Crystal  Case  Functional  Remark  Electronic free energy with respect to AbA BcB stacking under electron doping of 3×10¹³ cm⁻² [meV per unit cell]
parallel bilayer of H-MoTe2 midway between AbA BcB and AbA CaC stacking  sites labeled bottom to top, uppercase for anions, carriers induced equally by top and bottom gates, Fermi-Dirac occupations at 300 K, frozen geometry  rev-vdW-DF2 with spin-orbit coupling  not checked against measurements  22.40
bilayer of MoSSe (S-Mo-Se from the bottom) on MoSSe (Se-Mo-S from the bottom) midway between AbA BcB and AbA CaC stacking  sites labeled bottom to top, uppercase for anions, carriers induced equally by top and bottom gates, Fermi-Dirac occupations at 300 K, frozen geometry  DFT (LDA)  not checked against measurements  21.29
monolayer MoSe2 on monolayer WSe2 at 0° twist with AbA CaC stacking  registry given bottom first, anions in caps, strained to a shared lattice constant a, symmetric dual-gate FET doping, electronic T = 300 K, frozen ions  DFT (LDA)  not checked against measurements  0.91
parallel bilayer of WS2 on MoS2 midway between AbA BcB and AbA CaC stacking  registry given bottom first, anions in caps, strained to a shared lattice constant a, symmetric dual-gate FET doping, electronic T = 300 K, frozen ions  rev-vdW-DF2  not checked against measurements  15.65